{"formula": "AuSiAs", "sg": "R3m", "case": "-1.5% uniaxial strain along [11-20]", "xc": "optB88-vdW", "cell volume per atom [Å³ per atom]": 23.1}
{"formula": "OsPt₄", "sg": "I4/m", "xc": "SevenNet-l3i5 (machine-learned potential)", "cell volume per atom [Å³ per atom]": 15.3}
{"formula": "Cs₂GeHgSe₄", "sg": "I4̄", "xc": "r2SCAN meta-GGA", "hole effective mass (harmonic mean over directions) [mₑ]": 1.036, "max. Γ phonon freq. (computed cell) [cm^-1]": 261.3}
{"formula": "CdO₆TiW", "sg": "P312", "xc": "DFT (PBEsol)", "remark": "without LO-TO splitting", "highest Γ-point phonon frequency [cm^-1]": 784}
{"formula": "Mo₂PtRh", "sg": "P4/mmm", "xc": "DFT (PBEsol)", "remark": "without LO-TO splitting", "highest Γ-point phonon frequency [cm^-1]": 211}
{"formula": "H₆K₂Pd", "sg": "Fm3̄m", "xc": "r2SCAN meta-GGA", "remark": "without LO-TO splitting", "highest Γ-point phonon frequency [cm^-1]": 1975}
{"formula": "HfSeTe", "sg": "P3m1", "case": "(0001) in-plane biaxial strain of +2%", "xc": "r2SCAN+D3(BJ)", "remark": "without LO-TO splitting", "highest Γ-point phonon frequency [cm^-1]": 196}
{"formula": "Ag₂GeS₄Zn", "sg": "I4̄2m", "xc": "DFT-LDA", "remark": "without LO-TO splitting", "highest Γ-point phonon frequency [cm^-1]": 372}
{"formula": "Bi₂Hg", "sg": "P3̄m1", "xc": "r2SCAN meta-GGA", "unit cell dimension a [Å]": 4.523, "ρ_calc [g/cm³]": 10.12, "avg. NN distance r_NN [Å]": 3.167, "mean bond length at the Bi site for 6-fold coordination [Å]": 3.203}
{"formula": "Cd₂Ni₃Si", "sg": "R3̄m", "xc": "DFT (PBEsol)", "remark": "without LO-TO splitting", "highest Γ-point phonon frequency [cm^-1]": 402}
{"formula": "Al₃AsInN₃", "sg": "Pm", "xc": "HSE06 hybrid DFT", "lowest optical-branch frequency at the BZ center (negative for an imaginary mode) [cm^-1]": 83.53}
{"formula": "BaRh2GeP", "sg": "I4mm", "xc": "PET-OMAD-S (machine-learned potential)", "elastic stiffness constant C44 [GPa]": 36.63, "Poisson's ratio (Voigt–Reuss–Hill average)": 0.282, "polycrystalline longitudinal sound velocity [km/s]": 4.184, "S-wave velocity of the polycrystalline material [km/s]": 2.304, "θ_D from elastic constants [K]": 281.3}
{"formula": "AtBr₃", "sg": "Cmc2₁", "case": "using the AtCl₃ cell parameters", "xc": "DD-r2SCANH", "theoretical bandgap energy [eV]": 1.44}
{"formula": "CsOsF6", "sg": "R-3m", "xc": "MACE-MPA-0 (machine-learned potential)", "remark": "without LO-TO splitting", "highest Γ-point phonon frequency [cm^-1]": 637}
{"formula": "rock-salt InSe", "case": "(001) in-plane biaxial strain of +1.5%", "xc": "HSE06 hybrid DFT", "density of states within about 0.2 eV of the Fermi energy [states/eV per atom]": 0.413, "Fermi velocity averaged over the Fermi surface [10⁵ m/s]": 9.368, "E(ε) − E(0) [meV per atom]": 1.501, "half-trace of the in-plane stress tensor (compression negative) [GPa]": 0.584}
{"formula": "Ti6Fe4ZnIn", "sg": "I4/mmm", "xc": "HSE06 hybrid DFT", "ΔE_f [eV per atom]": 0.01}
{"formula": "FePdPt₂", "sg": "P4/mmm", "case": "-0.75% [110] uniaxial strain", "xc": "N12", "remark": "doubtful", "Fermi velocity averaged over the Fermi surface [10⁵ m/s]": 2.649, "DOS spin polarization near E_F [%]": -52.66}
{"formula": "AgSn₂Te₃", "sg": "Immm", "case": "+1% [010] uniaxial strain", "xc": "PET-MAD-S 1.6 (machine-learned potential)", "remark": "without LO-TO splitting", "highest Γ-point phonon frequency [cm^-1]": 112}
{"formula": "BaCa₃Pd", "sg": "I4mm", "xc": "HSE06 hybrid DFT", "ΔE_f [eV per atom]": -0.34}
{"formula": "Cd₂CuO₆Zn₃", "sg": "R3", "xc": "r2SCAN meta-GGA", "remark": "doubtful: the run may have ended in a false, metastable or unconverged electronic or spin state; without LO-TO splitting", "highest Γ-point phonon frequency [cm^-1]": 782}
{"formula": "CCuNSe", "sg": "P6₃mc", "case": "using the CuCNS cell parameters", "xc": "r2SCAN+D3(BJ)", "remark": "without LO-TO splitting", "highest Γ-point phonon frequency [cm^-1]": 2265}
{"formula": "RuIr2Cu", "sg": "P4/mmm", "xc": "OFR2", "density of states within about 0.2 eV of the Fermi energy [states/eV per atom]": 0.788, "Fermi velocity averaged over the Fermi surface [10⁵ m/s]": 4.936}
{"formula": "BeCd₄MgSe₂Te₄", "sg": "C2", "xc": "r2SCAN meta-GGA", "remark": "without LO-TO splitting", "highest Γ-point phonon frequency [cm^-1]": 407}
{"formula": "FKO₂Se", "sg": "P2₁/m", "case": "+1.6% [100] uniaxial strain", "xc": "MN15", "theoretical bandgap energy [eV]": 7.19}